{"formula": "Ti2NbCo6Al3", "sg": "Pmm2", "case": "Ta(Ti) (next to 4 Al and 8 Co), 1 out of 8", "xc": "GAM", "remark": "doubtful: it includes the strain energy of another functional's geometry", "substitution energy [eV]": 0.9}
{"formula": "Hf2ZrS4Se2", "sg": "P1", "case": "Ti substituting for Zr, 1 in 4", "xc": "r2SCAN+D3(BJ)", "substitution energy [eV]": 1.0}
{"formula": "Heusler TaCo2Al", "case": "Mn(Ta), 1 out of 8", "xc": "MACE-MPA-0 (machine-learned potential)", "substitution energy [eV]": 0.0}
{"formula": "ordered Hf0.5Zr1.5TaN3", "sg": "Cm", "case": "Cl(N) (next to 2 Hf, 2 Ta and 2 Zr), 1 out of 18", "xc": "DFT-PBEsol", "substitution energy [eV]": 4.8}